DFT results

According to HSE06-D3(BJ)//r2SCAN+rVV10 with a CCSD(T) cluster correction, the reaction Si-H* + AlMe2(OiPr) → Si-AlMe(OiPr)* + CH4 (ligand exchange on a hydrogen-ended surface) on Si(111), with one H on each top Si atom (1.15 nm² cell) (remark: not checked against measurements) has an E(pre-reaction complex) − E(surface) − E(gas-phase reactant) of -0.57 eV, a net energy change from isolated reactants to isolated products of -0.76 eV, a pre-desorption reaction energy E_rxn (vs. separated reactants) of -0.93 eV and a desorption energy of the gaseous byproduct of 0.16 eV.

At the rev-vdW-DF2//r2SCAN+rVV10 level, the reaction O-H* + Si(nPr)Cl3 → O-Si(nPr)Cl2* + HCl (first ligand exchange) on amorphous SiO2 with 4.1 OH/nm² (periodic surface cell, 1.45 nm²) (remark: not checked against measurements; one patch of a glass that a learned potential made) shows an adsorption energy before reaction, E(adsorbed) − E(separated) of -0.73 eV, an E(separated products) − E(separated reactants) of -0.32 eV, a reaction energy at the most stable site found, from separated reactants to separated products of -0.65 eV, a pre-desorption reaction energy, from separated reactants to adsorbed products of -0.61 eV and a desorption energy E_des (gaseous product) of 0.29 eV.